compound & space group & functional & volume [A^3/atom] \\
\hline
HfIrSn & No. 189 & r2SCAN meta-GGA & 19.0 \\
CoNi$_2$ & No. 164 & r2SCAN meta-GGA & 10.6 \\